DFT results

HSE06-D3(BJ)//r2SCAN+rVV10 predicts that the reaction BuSH → SBu* + H* (by S-H scission, opening one of the surface's Si-Si bonds; BuSH = butanethiol) on Cl-passivated Si(100)-2×1 with each dimer atom bonded to one Cl (1.18 nm² cell) (remark: r2SCAN+rVV10 missed its lab check on barriers) has an activation energy E_a referenced to the adsorbed state of 1.49 eV and a TS energy relative to separated reactants of 1.10 eV.
r2SCAN+rVV10 gives the reaction N2H4 → NH2* + NH2* (dissociative adsorption) on bare Ru(0001) (1.01 nm² cell) (remark: this method missed its lab check on barriers) an E_a (relative to the adsorbed state) of 0.40 eV, a transition state energy with respect to the isolated reactants of -1.49 eV and an activation energy of the reverse reaction of 2.11 eV.
HSE06-D3(BJ)//r2SCAN+rVV10 gives the reaction O-H* + Ru(EtCp)(dmpd) → O-Ru(dmpd)* + EtCpH (Ru(EtCp)(dmpd) = (2,4-dimethylpentadienyl)(ethylcyclopentadienyl)ruthenium) on methylated amorphous SiO2 (a model of SiOCH), with 2.8 Si-CH3 and 1.4 OH per nm² (1.45 nm² cell) (remark: r2SCAN+rVV10 missed its lab check on barriers; one patch of a glass that a learned potential made; the slab may have a lower form) an activation energy E_a referenced to the adsorbed state of 2.02 eV and a TS energy relative to separated reactants of 0.98 eV.
HSE06-D3(BJ)//r2SCAN+rVV10 gives the reaction Ru(dmbd)(CO)3 → Ru(dmbd)(CO)2* + CO (Ru(dmbd)(CO)3 = tricarbonyl(2,3-dimethylbutadiene)ruthenium) on amorphous Si3N4 with 4.3 NH2 and 4.3 NH per nm² (1.16 nm² cell) (remark: r2SCAN+rVV10 missed its lab check on barriers; its edge-sharing tetrahedra may be unusually reactive; one patch of a glass that a learned potential made; the slab has a lower form) an activation energy E_a referenced to the adsorbed state of 1.92 eV and a TS energy relative to separated reactants of 1.04 eV.